Computed values

Pb2CdS3 (Immm) was studied in DD-RSH-CAM, where its theoretical band gap E<sub>g</sub> equals 1.18 eV.

Within PBEsol, HfTi<sub>3</sub>Si<sub>2</sub> (P-3m1) is found to have a theoretical band gap E<sub>g</sub> of 0.00 eV.

Within QSGW, LiF<sub>2</sub>H (P6<sub>3</sub>/mmc) is found to have a theoretical band gap E<sub>g</sub> of 14.80 eV.

Within PBEsol, In<sub>2</sub>Al<sub>2</sub>GaSb<sub>4</sub>As (Imm2) (remark: doubtful: the gap is so narrow that the bands may be crossed or inverted) is found to have a theoretical band gap E<sub>g</sub> of 0.07 eV.